## Au₄Sc (I4/m, #87)
r2SCAN results
room-temperature resistivity: 11 micro-ohm cm

## Bi₂S₂Te (R3m, #160)
r²SCAN+rVV10 results
constant-volume specific heat capacity at 298 K: 0.197 J/g·K

## mullite-type Al₅BO₉, free holes
HSE06 with spin–orbit coupling results
remark: The holes are so heavy that they may hop rather than move in bands, which the calculation assumes
Seebeck coefficient (1e+18 cm⁻³ doping, 300 K): 771 uV/K
Seebeck coefficient (1e+19 cm⁻³ doping, 300 K): 572 uV/K
Seebeck coefficient (1e+20 cm⁻³ doping, 300 K): 373 uV/K
Seebeck coefficient (1e+21 cm⁻³ doping, 300 K): 170 uV/K

## ordered In₀.₅Al₀.₅Se (C2/c, #15)
HSE06 with spin–orbit coupling results
Seebeck coefficient at zero doping and T = 300 K: -239 uV/K
Seebeck coefficient at zero doping and T = 600 K: -126 uV/K
Seebeck coefficient at zero doping and T = 900 K: -96 uV/K

## Hf₅Sb₃Zn (P6₃/mcm, #193)
r2SCAN results
remark: without LO-TO splitting
maximum zone-center phonon frequency (no LO-TO splitting): 214 1/cm

## Zn4TeSe3 (P-43m)
r²SCAN+rVV10 results
average on-site IFC (Zn): 98 N/m
average on-site IFC (Te): 151 N/m
average on-site IFC (Se): 135 N/m

## beta-PtO2 (Pnnm)
r2SCAN results
remark: without LO-TO splitting
maximum zone-center phonon frequency (no LO-TO splitting): 712 1/cm
experimental value: PtO2 (α, P-3m1): highest zone-centre phonon 560 cm⁻¹ (Eg, highest of Raman-active modes only, Raman scattering)

## Mg₃O₆Te (R-3, #148), temp. 600 K
r2SCAN results
50% thermal conductivity accumulation frequency: 82 1/cm
90% thermal conductivity accumulation frequency: 207 1/cm